GaSb, (110) film, approx. thickness 9 Å, P instead of the outermost Sb by DFT (PBE) -> calculated band-gap energy 0.4 eV